Calculated properties

| Crystal | Symmetry | Functional | Mean distance from the Ti site to its 6 nearest neighbours [Å] |
|---|---|---|---|
| SnTiS4 | No. 10 | PBE+D3(BJ) | 2.450 |